DFT results

Co2AlB2 (space group Cmmm) by r2SCAN -> net magnetic moment 0.00 μB per atom
Li3VS4 (space group I-42m, tetragonal), temperature: 300, grain: 20 by r2SCAN -> lattice thermal conductivity along c at 300 K by the Boltzmann equation in r2SCAN 4.06 W/(m K)
CaY2Te4 (space group C2/m, monoclinic) by HSE06 -> net magnetic moment 0.00 μB per atom
(170) YCuSi2 surface (space group Cmcm, orthorhombic) by r2SCAN -> surface energy 1.17 J/m²
barium zinc tungstate (Ba2ZnWO6) (space group Fm-3m, cubic) by r²SCAN with independent particles and HSE06's gap, where absorption reaches 1 per μm (remark: by direct transitions alone, 0.26 eV above the indirect gap) -> photon energy at which absorption reaches 1 per μm 4.85 eV
Hf4N3 (space group R-3m, rhombohedral) by PBEsol -> net magnetic moment 0.00 μB per atom
(20-1) Sc5GeSe5 surface (space group C2/m, monoclinic) by r2SCAN -> surface energy 0.61 J/m²
Mg3Sb2 (space group P-3m1), temperature: 900, bands: hse06, carriers: holes, doping: 19 by phonons at Γ and the response to a field (r²SCAN+rVV10) -> static permittivity, as AMSET was given it 25.2, polar phonon's effective energy 26 meV
Ca2ZnGe2O7 (space group P-421m) by r2SCAN -> net magnetic moment 0.00 μB per atom
calcite-type gallium orthoborate by HSE06 -> theoretical least direct gap 6.26 eV
Nb4InC2 (space group Cmcm, orthorhombic) by r2SCAN -> shear modulus 88 GPa, Young's modulus 232 GPa
ScPd2Al3 (space group P6/mmm, hexagonal) by time-dependent r²SCAN -> main peak of electron energy loss by TDDFT 17.3 eV
(10-2) SmBi3S6 surface (space group P2_1/m, monoclinic) by r²SCAN+rVV10 -> surface energy 0.47 J/m²
Sr3GeO (space group Pnma, orthorhombic) by Boltzmann equation in the hybrid HSE06 -> share of the lattice thermal conductivity that is tunnelling between modes at 300 K by the Boltzmann equation in HSE06 15.92 %, ratio of the best direction's lattice thermal conductivity to the worst's at 300 K by the Boltzmann equation in HSE06 1.05, lattice thermal conductivity in its worst direction at 300 K by the Boltzmann equation in HSE06 1.92 W/(m K), mean width of the phonons, as a share of their frequency, at 300 K by the Boltzmann equation in HSE06 2.95 %, mean lattice thermal conductivity in HSE06 at 300 K 2 W/(m K)
Mo2IrB2 (space group Pnnm, orthorhombic) by r2SCAN -> net magnetic moment 0.00 μB per atom
AZTS (Ag2ZnSnS4) (space group I-42m, tetragonal) by HSE06 -> lattice thermal conductivity in its best direction at 300 K by the Boltzmann equation in HSE06 2.23 W/(m K)
La4P3Se (space group Cmmm, orthorhombic) by r2SCAN -> resistivity at 300 K of a square wire 8 nm wide in r2SCAN, with any correction for spin-orbit coupling 49.8 μΩ cm, Drude lifetime of the electrons at 300 K in r2SCAN, with any correction for spin-orbit coupling 19.2 fs, phonon-limited resistivity at 77 K by Ziman's formula in r2SCAN, with any correction for spin-orbit coupling 3.16 μΩ cm, plasma energy in r2SCAN, with any correction for spin-orbit coupling 3.34 eV, rise of the phonon-limited resistivity with temperature at 300 K in r2SCAN, with any correction for spin-orbit coupling 0.371 % per K, ratio of the highest to the lowest resistivity by direction in r2SCAN, with any correction for spin-orbit coupling 1.08
MgZrAl2 (space group P4/mmm, tetragonal) by r2SCAN -> volume 18.3 Å³ per atom
Y4TaN5 (space group I4) by Eliashberg theory (on r²SCAN's linear response, with PBEsol's spin-orbit correction) -> Sommerfeld coefficient γ in r2SCAN, with any correction for spin-orbit coupling 7.92 mJ/(mol K²), superconducting temperature by anisotropic Eliashberg theory in r2SCAN, with any correction for spin-orbit coupling 2.6 K, electron-phonon coupling λ 0.52, superconducting temperature by isotropic Eliashberg theory 2.6 K, spread of the superconducting gap over the Fermi surface in r2SCAN, with any correction for spin-orbit coupling 35 %, London penetration depth without defects in r2SCAN, with any correction for spin-orbit coupling 52 nm
inverse trirutile Cr2WO6 (space group P4_2/mnm, tetragonal), temperature: 300 by Boltzmann equation in PBEsol -> mean width of the phonons, as a share of their frequency, at 300 K by the Boltzmann equation in PBEsol 1.01 %, share of the lattice thermal conductivity that is tunnelling between modes at 300 K by the Boltzmann equation in PBEsol 1.77 %
Sc2Pt4GaGe (space group Amm2, orthorhombic) by r2SCAN -> density 12.69 g/cm³, energy above competing phases 5 meV/atom, cohesive energy 5.77 eV/atom, states at Fermi level 0.28 per eV per atom
beta-tantalum hemihydride by r2SCAN -> spin polarisation of the current, negative for the minority spin 0.00 %, lowest plasma frequency of any direction 5.77 eV, highest plasma frequency of any direction 6.25 eV, resistivity times mean free path 9.1 10⁻¹⁶ Ω m², resistivity times mean free path, along the best axis 7.9 10⁻¹⁶ Ω m², resistivity times mean free path, along the worst axis 9.9 10⁻¹⁶ Ω m²
Sc4C3 (space group I-43d, cubic), temperature: 300 by Boltzmann equation in PET-MAD, on a structure that the potential relaxed and DFT didn't -> share of the lattice thermal conductivity that is tunnelling between modes at 300 K by the Boltzmann equation in a learned potential 7.53 %, share of the heat-carrying phonons' scattering that is by four-phonon collisions at 300 K by the Boltzmann equation in a learned potential 9.3 %, free path beyond which half of the heat is carried at 300 K by the Boltzmann equation in a learned potential 20.1 nm, lattice thermal conductivity along a at 300 K by the Boltzmann equation in a learned potential 10.87 W/(m K), lattice thermal conductivity along b at 300 K by the Boltzmann equation in a learned potential 10.87 W/(m K), lattice thermal conductivity along c at 300 K by the Boltzmann equation in a learned potential 10.87 W/(m K)
Bi2GeTe4 (space group R-3m, rhombohedral) by HSE06 -> theoretical least direct gap 0.86 eV [measured: band gap 0.18 eV]